formula, system, functional, remark, result
Bi_4/MgO(100) (clean surface), unreacted with the surface, DFT-PBEsol, the same calculation in r2SCAN+rVV10 missed its lab check, relative energy of the upright or heaped isomer with respect to the flat-lying isomer -1.70 eV
thermal ALD cycle CoH(PF3)4 / purge / (CH3)2NNH2 / purge for Co on Co(0001), "doses: 10 Pa for 2 s then 100 Pa for 10 s, with 5 s purges", a mean-field microkinetic model on r2SCAN+rVV10//rev-vdW-DF2 (worse than guessing on published processes), "this model missed its lab check; saturation is unsure, as dense layers rebuild the surface; no growth of Co, with solid C favoured; that may be false, as this functional puts deposition too far uphill", net growth per cycle of cobalt at a deposition temperature of 200 °C 0.00 atoms/nm²
magnesium at the (11-22)[1-100] symmetric tilt grain boundary in hcp ruthenium, one solute atom per 0.95 nm², DFT (r2SCAN), not checked against measurements; the host has moments that may be an artifact, "ΔE_seg,FS from substitutional bulk Ru, solute in as-cleaved position, negative if bound -1.95 eV"
clean (010)-oriented β-Ga2O3 slab, "reaction GaCl3* + TMEDA(g) → GaCl3(TMEDA)* (TMEDA = tetramethylethylenediamine) at a top Ga atom (originally bonded to 3 O), 1.37 nm² cell", r2SCAN+rVV10, "not checked against measurements; a state may be metastable; the surface is metastable, as it has a lower form", reaction energy of the ligand's uptake -1.64 eV
free-standing (211) slab of antipolar orthorhombic (Pbca) HfO2 with 5 cation layers, "indexed on a 10.0 × 5.2 × 5.0 Å cell, with 4 × (O replaced by 2 F) on each face per 89 Å² cell", r2SCAN+rVV10, not checked against measurements, "effective coordination number (ECoN) of cation layer 1, counted from the surface (average of the two surfaces) 6.4; effective coordination number (ECoN) of cation layer 2, counted from the surface (average of the two surfaces) 6.8; effective coordination number (ECoN) of cation layer 3, counted from the surface (average of the two surfaces) 6.9"
CH2* → CH* + H* on Ir(100), -, rev-vdW-DF2, not checked against measurements, reaction energy with each species adsorbed separately -0.81 eV
an In vacancy near the interface of Al2O3 on cation-terminated In0.5Ga0.5As(001), "6.4 Å into the In0.5Ga0.5As from interface 2, the lower cation-terminated (001) face of In0.5Ga0.5As against Al2O3, at a site bonded to 4 As, Fermi level at the VBM of In0.5Ga0.5As, against tetragonal In", hybrid DFT (HSE06), one site in one model; a hybrid's energy for a metal is a doubtful reference; not checked against measurements, "ΔE_f, charge state -1 3.88 eV; ΔE_f, charge state -2 4.24 eV; ΔE_f, charge state -3 4.95 eV"
germanium, "(H_i–V_Ge) defect complex, at the measured lattice, charge 0, spin 1/2, about Cs symmetry, nucleus: H with 1 Ge at 1.54 Å, part of the defect, 2.75 Å from the atom with the most spin", PBEsol on HSE06 geometries, probably depends on the cell's size; sensitive to the k-mesh, spin density integrated over the atom's Voronoi cell 0.023 electrons